Simulation summary

Q: What does HISS give for a Si vacancy with added 3 H near the interface of SiO2 on 4H-SiC(11-20) (site 2.3 Å into 4H-SiC from slab interface 1) (remark: one site in one model; the same calculation in HSE06 missed its lab check)?
A: The E_t − E_v (0/-1), 4H-SiC is 1.93 eV.